DFT results

When AuTe₂Cl (#1) is calculated with rVV10, the arithmetic mean of the Voigt and Reuss shear moduli is 11.53 GPa, the modulus of elasticity (Hill average) is 31.21 GPa and the Hill-averaged Poisson ratio is 0.353.
We ran MACE-MPA-0 (machine-learned potential) on Co2Al3 (R-3m) and found that its lowest zone-center optical phonon frequency (negative if imaginary) is 79.02 cm⁻¹.
When the (100) surface of Ru3RhAl4 (I4/mmm) (6.3 Å film) is calculated with DFT-PBEsol (remark: doubtful), the DOS near E$_F$ (about ±0.2 eV) is 0.870 states/eV per atom.
When HfPtGe (P$\bar{6}$2m, No. 189) is calculated with DFT-PBEsol, the atomic volume is 17 Å³ per atom.